| compound | theory | remark | log10(k<sub>1</sub>/s⁻¹), forward step, T = 200 °C | log10(k<sub>1</sub>/s⁻¹), forward step, T = 300 °C | log10(k<sub>1</sub>/s⁻¹), forward step, T = 400 °C | log₁₀(k_−1/s⁻¹), reverse step, per site with θ = 1 for each reacting adsorbate, T = 300 °C | log₁₀ of the surface reaction probability per collision from the gas phase at 300 °C |
|---|---|---|---|---|---|---|---|
| reaction Mo((CH3)3CN)2(N(CH3)2)2* → Mo((CH3)3CN)(N(CH3)2)2* + (CH3)3CN* on Mo(110) | harmonic transition-state theory on rev-vdW-DF2 | this method missed its lab check on barriers | 8.7 | 9.6 | 10.3 | -6.8 | 0.0 |